Q: What does r2SCAN+rVV10 give for the reaction Mo(cht)(CO)3 → Mo(cht)(CO)2* + CO (Mo(cht)(CO)3 = tricarbonyl(cycloheptatriene)molybdenum) on methylated a-SiO$_2$ slab modeling SiOCH, bearing 2.8 Si-CH$_3$ groups and 1.4 OH groups per nm² (1.45 nm² of surface per supercell) (remark: one patch of a glass that a learned potential made; the slab may have a lower form)?
A: The transition-state Bader charge of the reacting O atom is -1.44 e, the transition-state Bader charge of the reacting Mo atom is 1.40 e and the transition-state Bader charge of the reacting C atom is 1.07 e.

Task: estimate the r2SCAN+rVV10 result for the reaction Hf(NMe2)3* → Hf(NMe2)2* + NMe2* (further dissociation; following Hf(NMe2)4 → Hf(NMe2)3* + NMe2*; the grafted Hf is bonded to three O of the surface) on bare m-HfO$_2$(-111) (slab model with a 1.31 nm² lateral cell).
Answer: transition-state Bader charge of the reacting O atom -1.38 e, transition-state Bader charge of the reacting Hf atom 2.56 e and transition-state Bader charge of the reacting N atom -1.22 e

Q: What does r2SCAN+rVV10 give for the etch step *AlCl + HCl(g) → *AlCl-Cl + H (on 1 O) (HCl splitting its H-Cl bond; once the site has reacted with 1 HCl) on pristine α-Al$_2$O$_3$(0001) (periodic surface cell, 1.37 nm² in area)?
A: The transition-state Bader charge of the reacting O atom is -1.65 e, the transition-state Bader charge of the reacting Al atom is 2.56 e, the transition-state Bader charge of the reacting Cl atom is -0.57 e and the transition-state Bader charge of the reacting H atom is 0.48 e.